Calculated properties

- rutile SnO2 (space group P42/mnm), In on Sn's site next to interstitial H, charge 0: r2SCAN (remark: such values missed their lab check) initial-state O 1s core-level binding energy shift relative to the pristine crystal for an atom 3.1 Å from the defect center 0.16 eV, initial-state O 1s core-level binding energy shift relative to the pristine crystal for an atom 3.3 Å from the defect center -0.45 eV, initial-state O 1s core-level binding energy shift relative to the pristine crystal for an atom 3.7 Å from the defect center 0.05 eV
- one molybdenum atom incorporated on the scandium sublattice of Al3Sc at 0.2 Å below the Al/Sc-terminated (111) face: rev-vdW-DF2 height of the molybdenum atom over the uppermost atoms of the pristine surface -0.56 Å, displacement Δr of Mo from its nominal lattice site 0.32 Å, distance from the molybdenum atom to its nearest aluminum neighbor 2.61 Å, Bader net atomic charge Q(Mo) -1.47 e, maximum host-atom displacement 0.09 Å